DFT results

compound & space group & method & lowest optical phonon at the zone centre (negative if imaginary) [cm⁻¹] \\
\hline
Y2GaIn2As & Amm2 & PET-MAD-S 1.6 (machine-learned potential) & 43.64 \\
SnS2 & Fd-3m & GGA-PBE & 61.76 \\
Mg2HgSeTe2 & P3m1 & WC & 24.22 \\
monoclinic Al$_2$Ga$_3$InP$_6$ & Pm, #6 & GFN1-xTB (tight binding) & 56.41 \\